DFT results

When orthorhombic TaNb2Ge6 (space group C222, No. 21) is calculated with WC (remark: doubtful: it includes the strain energy of another functional's geometry), the alloy formation enthalpy from the P6222 parent compounds TaGe2 and NbGe2 is -1.411 meV atom⁻¹.